## C6H11N9O10 in P21, N 1s core level
HSE06 results
E<sub>B</sub> referred to the valence-band maximum (VBM): 400.48 eV

## wurtzite-derived Mg2SbN3 in Cmc21, Mg 2p core level, reference: magnesium, in space group 194
r²SCAN results
E<sub>B</sub> referred to the valence-band maximum (VBM): 47.82 eV
core-level shift: -1.68 eV
initial-state component of the XPS chemical shift: -3.34 eV
core-hole screening contribution to the binding energy shift: 1.66 eV

## Ba<sub>2</sub>CaS<sub>3</sub> in Immm, no. 71, S 2p photoelectron line, reference: 2H-TaS2, in space group 194
r²SCAN results
E<sub>B</sub> referred to the valence-band maximum (VBM): 159.56 eV
core-level shift: -1.25 eV
initial-state component of the XPS chemical shift: -2.14 eV
core-hole screening contribution to the binding energy shift: 0.89 eV

## BiInO<sub>3</sub> in Pnma, no. 62, Bi 4f photoelectron line, reference: bismuth, in space group 166
r²SCAN results
E<sub>B</sub> referred to the valence-band maximum (VBM): 157.32 eV
core-level shift: 0.32 eV
initial-state component of the XPS chemical shift: -0.88 eV
core-hole screening contribution to the binding energy shift: 1.20 eV

## ZnO, Zn 2p photoelectron line, reference: zinc, in space group 194
r²SCAN results
E<sub>B</sub> referred to the valence-band maximum (VBM): 1019.92 eV
core-level shift: -1.88 eV
initial-state component of the XPS chemical shift: -3.92 eV
core-hole screening contribution to the binding energy shift: 2.05 eV

## BaMn2(P2O7)2 in P-1, P 2p3/2 core level
r2SCAN+U results
E<sub>B</sub> referred to the valence-band maximum (VBM): 133.45 eV

## magnetoplumbite-type SrAl<sub>12</sub>O<sub>19</sub>, Sr 3d5/2 photoelectron line
HSE06 results
E<sub>B</sub> referred to the valence-band maximum (VBM): 129.47 eV

## Pb2ZrTiO6 in R3m, O 1s core level
HSE06 results
E<sub>B</sub> referred to the valence-band maximum (VBM): 526.71 eV